First-principles data

Compound  System  Method  Remark  Result
isolated slab with 8 metal-atom layers built from bulk P42/nmc ZrO2 in the (112) orientation  indexed to lattice parameters 3.6, 3.6 and 5.2 Å, clean slab with relaxed in-plane lattice vectors, areas of the bulk-truncated slab  PBEsol on r²SCAN+rVV10 geometries  not checked against measurements; the film left that phase as it relaxed, and what it became depends on the search  surface excess energy per unit area relative to the parent crystal, averaged over both sides 0.948 J m-2; relative energy with the bulk monoclinic (P21/c) phase set to zero 352.2 meV per cation
unsupported 2-cation-layer (001) slab cleaved from ferroelectric o-HfO2 (Pca21)  top and bottom surfaces each with 2 adsorbed H2O per 26 Å² cell, polar direction c  LDA on r²SCAN+rVV10 geometries  not checked against measurements; includes the effect of the field from its faces' net charge; it may have no barrier to the lower form; only metastable  slab energy in excess of the bulk crystal and free H2O at 0 K, divided by the total area of both surfaces -0.470 J m-2; energy with respect to the bulk monoclinic (P21/c) phase and isolated H2O at 0 K -335.8 meV per cation
unsupported 8-cation-layer (011) slab cleaved from ferroelectric o-Hf0.5Zr0.5O2 (Pca21)  polar axis: c, cation order: alternating Hf/Zr planes, cell: 1×2 (75 Å²), adsorbates per cell: 3 OH⁻ (positive face) and 3 H⁺ (negative face)  r²SCAN on r²SCAN+rVV10 geometries  not checked against measurements; includes the effect of the field from its faces' net charge; it may have no barrier to the lower form; only metastable  slab energy in excess of the bulk crystal and free H2O at 0 K, divided by the total area of both surfaces 0.987 J m-2; energy with respect to the bulk monoclinic (P21/c) phase and isolated H2O at 0 K 343.4 meV per cation